{"formula": "C", "sg": "Fd-3m", "case": "ordered alloy with Sn on 1 of 16 C sites, neutral C15Sn cell of symmetry F-43m, in tension along [111], other stresses relaxed", "xc": "r2SCAN", "distance between the C-C neighbours that the load stretches most (at 5.6% tensile strain) [Å]": 1.968, "distance between the C-C neighbours that the load stretches most (at 6.2% tensile strain) [Å]": 2.009, "distance between the C-C neighbours that the load stretches most (at 7.5% tensile strain) [Å]": 2.099}